Calculations on CrMnFeNi<sub>5</sub> (Immm) with PBEsol (remark: doubtful) yield a mixing enthalpy with respect to I4/mmm CrFe<sub>2</sub>Ni<sub>5</sub> and I4/mmm CrMn<sub>2</sub>Ni<sub>5</sub> of -6.449 meV atom⁻¹, a Poisson's ratio from the Hill-averaged bulk and shear moduli of 0.273, a longitudinal wave speed c<sub>L</sub> in a polycrystal of 6.366 km s⁻¹, a polycrystalline shear wave velocity of 3.557 km s⁻¹ and a Debye temperature Θ<sub>D</sub> from the average sound velocity of 532.9 K.